free-standing ZrO<sub>2</sub> slab (parent phase: polar orthorhombic Pca21, orientation: (001), cation layers: 6), polar axis c, 1×2 cell, with 2 × (OH⁻ added on the positive face and H⁺ added on the negative face), doped with 1 La for Zr and 1 F for O per 53 Å² cell, dopants in the outermost cation layer at the polarization's positive face by one-shot HSE06 on r2SCAN+rVV10 orbitals and geometries (remark: not checked against measurements; sensitive to the arrangement of H; the k-mesh can miss a band edge) => ionisation energy (polarization's positive face) 7.54 eV, ionisation energy (polarization's negative face) 6.49 eV, electron affinity (polarization's positive face) 2.35 eV, electron affinity (polarization's negative face) 1.30 eV, calculated band gap (counting any surface states) 5.2 eV